{"formula": "C₂CoPu(010) slab", "sg": "Amm2", "case": "6.7 Å film", "xc": "rVV10", "remark": "doubtful", "total magnetic moment per atom [μB per atom]": 1.24}